First-principles data

Formula & Symmetry & Case & Functional & Remark & Result \\
\hline
Sc2Ga8Al & P4/mmm & neutral missing Al atom, periodic cell with 44 atoms & PBEsol & - & average DOS within approximately ±0.4 eV of the Fermi level 0.352 states/eV per atom \\
W2ReS5Se & Cm & 2D slab, 1-layer & r²SCAN+D3(BJ) & - & E_f -0.64 eV per atom \\
Ta6VFe & I4/mmm & (100) surface, 8.9 Å film & PET-OMat-S (machine-learned potential) & - & surface formation energy 2.27 J/m^2 \\
W6Fe7 μ phase & - & (10-11)-oriented surface, thickness t = 12.0 Å & r2SCAN & doubtful & surface formation energy 3.23 J/m^2 \\
Co2Pd2Ni5 & C2/m & - & EAM (force field) & - & G_VRH 59.48 GPa; VRH Young's modulus 159.0 GPa; highest Γ-point phonon frequency of the simulation cell 267.2 cm⁻¹; ν (Hill average) 0.337; polycrystalline longitudinal sound velocity 5.004 km/s; transverse wave speed c_T in a polycrystalline solid 2.484 km/s \\
Cd2HgZn3S6 & P3m1 & Ga substituting for Zn (site 1 of 3), 1 in 12 & SOGGA & doubtful: the moment doesn't fit the electron count, so bands are partly filled on this k-mesh & total spin moment per cell 0.556 Bohr magnetons; maximum local spin moment 0.104 Bohr magnetons \\
La3RhZn3Ge2 & P-62m & - & r2SCAN & - & E_f -0.74 eV per atom \\
In4GaP4Sb & Imm2 & (100) surface, 4.2 Å film & SevenNet-0 (machine-learned potential) & - & surface formation energy 0.40 J/m^2 \\
BaRuP & P4/nmm & (100)-oriented surface, thickness t = 8.1 Å & HSE06 & - & computed energy band gap 0.00 eV \\
W2C & P-31m & Au substituting for W, 1 in 18 & LDA & doubtful: it includes the strain energy of another functional's geometry & ΔE_sub 2.66 eV \\
Fe3Sn7 & Im-3m & neutral missing Fe atom, periodic cell with 40 atoms & r2SCAN & - & computed electronic gap between occupied and empty levels 0.000 eV \\
CuC2N3 & Cmcm & - & GW (G₀W₀@r²SCAN) & - & computed maximum gap around the Fermi energy 3.424 eV; computed electronic gap between occupied and empty levels 3.424 eV \\
Pt2Ag5 & C2/m & (100)-oriented surface, thickness t = 8.9 Å & vdW-DF2 & - & work function Φ 5.42 eV \\
Nb2Te3 & P2_1/m & neutral missing Te atom (5-fold site), 30-site supercell, μ_Te at the Te-rich limit & PET-MAD-S 1.6 (machine-learned potential) & - & formation energy 3.18 eV \\
AgCuTeO & P4/nmm & (100)-oriented surface, thickness t = 3.8 Å & r2SCAN & - & surface formation energy 0.30 J/m^2 \\
AgNCO & P2_1/m & As substituting for Ag, substitution level 1/8 & r2SCAN & - & total spin moment per cell 2 Bohr magnetons; maximum local spin moment 0.612 Bohr magnetons \\
ZrCo2Ni4 & I4/mmm & (101)-oriented surface, thickness t = 11.0 Å & HISS & - & average DOS within approximately ±0.2 eV of the Fermi level 0.339 states/eV per atom; spin polarisation in the vicinity of the Fermi level -3.05 %; maximum local spin moment 2.217 Bohr magnetons \\
KH2N & P2_12_12 & neutral interstitial N, periodic cell with 32 atoms & r²SCAN+D4 & - & total spin moment per cell 1 Bohr magnetons; maximum local spin moment 0.326 Bohr magnetons \\
MnAl & Pm-3m & Si substituting for Al, substitution level 1/16 & PBEsol+DMFT & - & largest paramagnetic-state d-shell local moment at long times 2.395 Bohr magnetons; largest instantaneous d-shell magnetic moment 2.853 Bohr magnetons \\
La4AgGa & P4/mcc & Ca substituting for La, 1 in 16 & HSE06 & - & average DOS within approximately ±0.4 eV of the Fermi level 0.999 states/eV per atom \\
Ag7Cu2 & P-1 & (100)-oriented surface, thickness t = 4.8 Å & MEAM (force field) & doubtful: a label or description may not fit the structure that was computed & surface formation energy 0.95 J/m^2 \\
W4NiIr5Co6 & Cmc2_1 & distant pair & r²SCAN+rVV10 & doubtful: it includes the strain energy of another functional's geometry & E(pair) − E(isolated defects) -0.065 eV \\
TiNbWAl & F-43m & (110) surface, 6.7 Å film & PBEsol & - & surface formation energy 2.36 J/m^2 \\
Ru4Ni3 & C2/m & - & PBEsol & - & E_f 0.09 eV per atom \\
A15 Mo3Si & Pm-3n & Ta substituting for Mo, 1 in 24 & vdW-DF2 & doubtful: it includes the strain energy of another functional's geometry & ΔE_sub -0.23 eV \\
Ca5Zn4Ga & P4/mmm & (101)-oriented surface, thickness t = 7.1 Å & SG4 & - & work function Φ 3.06 eV \\
InGa4AsSb4 & R3m & (11-20) surface, 8.6 Å film & HSE06 & doubtful: it includes the strain energy of another functional's geometry & surface formation energy 0.44 J/m^2 \\
MgZr6Al & P4/mmm & In substituting for Mg, 1 in 4 & BEEF-vdW & - & ΔE_sub -1.02 eV \\
LaCuS2 & Pnma & (100)-oriented surface, thickness t = 14.3 Å & HSE06 & - & computed lowest direct bandgap 2.838 eV \\
Tl2SeI4 & I4/mmm & (101)-oriented surface, thickness t = 11.7 Å & r2SCAN & - & ionization energy 5.51 eV \\
HfSeTe & F-43m & (110)-oriented surface, thickness t = 11.0 Å & LDA & - & electron affinity 5.35 eV \\
HfZr7N4 & P3m1 & - & r²SCAN+SOC & doubtful: it includes the strain energy of another functional's geometry & excess enthalpy over a mechanical mixture of P-3m1 Hf2N and P-3m1 Zr2N -0.057 meV atom⁻¹ \\